First-principles data

Within HSE, Mg3Hf2Nb2S8 in Cm, #8 is found to have a theoretical direct band gap of 1.01 eV.

La4Sc3O10 in I4/mmm, #139 was studied in GGA-PBE, where its magnetic moment per atom equals 0.00 μ_B/atom.

CuTaO3 in C2/m, #12 was studied in r²SCAN, where its mass per unit volume equals 7.07 g/cm3, its energy relative to competing phases equals 40 meV atom⁻¹ and its cohesive energy equals 6.35 eV/atom.

Within r²SCAN, Lu3HgN in Pm-3m, #221 is found to have an incompressibility of 108 GPa.

Na3Mg2Cd4P5 in R-3m was studied in r²SCAN, where its mass per unit volume equals 3.94 g/cm3, its energy relative to competing phases equals 81 meV atom⁻¹ and its cohesive energy equals 2.42 eV/atom.

ScCo4Si2 in P42/mnm (no spin) was studied in r²SCAN, where its rigidity modulus equals 100 GPa and its Young modulus equals 257 GPa.

Within GGA-PBE, Ta2OsB2 in P4/mnc is found to have an E_form of -0.65 eV/atom.

Within HSE, Ra2AcNbO6 in R-3, #148 is found to have a magnetic moment per atom of 0.00 μ_B/atom.

CoCO3 in R-3c was studied in r2SCAN+rVV10, where its largest atomic magnetic moment equals 2.58 μB, its saturation magnetisation μ_0M_s equals 0.00 T and its lowest energy among non-FM spin configurations, referenced to FM equals -10 meV per magnetic atom. Experimentally, CoCO3 (R-3c) has a saturation magnetisation of 0.0603 T (in the basal plane, spontaneous weak ferromagnetic moment of canted antiferromagnet, not sublattice saturation).

Within BEEF-vdW, LiBaCl3 in Ama2, #40 is found to have a theoretical bandgap energy of 5.22 eV.

Within HSE, BeZrN2 in P2_1/c, #14 is found to have a theoretical bandgap energy of 2.99 eV.

Hf3Ge2B4 in P-3m1, #164 was studied in GGA-PBE, where its E_form equals -0.71 eV/atom.

Within r²SCAN, EuCuIn4 in Cmcm, #63 is found to have a rigidity modulus of 29.3 GPa and a Young modulus of 75 GPa.

As4Te2S3 in P2_1/m, #11 was studied in r2SCAN+D4, where its magnetic moment per atom equals 0.00 μ_B/atom.

MgHgO2 in R-3m, #166 was studied in G0W0 with spin-orbit coupling, where its theoretical bandgap energy equals 3.44 eV.

Pt4B3 in C2/m, #12 was studied in r²SCAN, where its incompressibility equals 260 GPa.

Within GGA-PBE, TaRuGe in Ima2 is found to have a theoretical bandgap energy of 0.00 eV.

LiCaNiH6 in F-43m, #216 (no spin) was studied in r²SCAN, where its mass per unit volume equals 2.42 g/cm3, its cohesive energy equals 2.86 eV/atom and its density of states at the Fermi level equals 0.161 per eV per atom.

RbAuI2 in I-42d, #122 was studied in GGA-PBE, where its magnetic moment per atom equals 0.00 μ_B/atom.

YTeI in Pmmn, #59 (gap: HSE06, wavelength: 589, thickness: 500) was studied in r2SCAN with independent particles and HSE06's gap, at 589 nm, where its optical constant n at 589 nm equals 2.75 and its Δn(589 nm) equals 0.400.

Within r2SCAN+rVV10, CsCuS in Cmcm is found to have a mass per unit volume of 3.88 g/cm3, an energy relative to competing phases of -30 meV atom⁻¹ and a cohesive energy of 3.55 eV/atom.

Ba3Fe2TeO9 in P63/mmc was studied in r2SCAN+U, where its ΔE = E(FM) − E(lowest order, noncollinear included) equals 23 meV per magnetic atom.

ZrOsP in P-62m (compare: mixture) was studied in RPBE against the same mixture, where its E_RPBE(compound) − E_RPBE(competing-phase mixture) equals 24 meV atom⁻¹.

Within r²SCAN, rhodium dihydride (RhH2) in P6_3mc, #186 is found to have an average volume per atom of 6.9 Å3/atom.